crystal, case, functional, remark, average length of the bonds undergoing the stretching vibration [angstrom]
a-SiO2 surface at a coverage of 4.1 OH/nm², "band of the symmetric Si-O stretch of OH bonded to Si (one mode per cell) at the reacting site before the step O-H* + (O)2Hf(NEtMe)2* → (O)3Hf(NEtMe)* + HNEtMe (earlier: Hf(NEtMe)4 binds at O-H and loses NEtMe as HNEtMe, then the grafted group loses NEtMe as HNEtMe to another O-H), 1.5 nm² cell", rev-vdW-DF2, "one small patch, and a learned potential made the glass", 1.634
β-Si3N4(0001) with 6.0 NH2 and 6.0 NH per nm², "band of the antisymmetric N-H stretch of weakly hydrogen-bonded NH2 bonded to Hf and Si (2 modes per cell) at the reacting site after the step N-HfCl3* + N2H4 → N-HfCl2(NHNH2)* + HCl (earlier: HfCl4 binds at N-H and loses Cl as HCl), 1.5 nm² cell", rev-vdW-DF2, the product may have lower forms, 1.024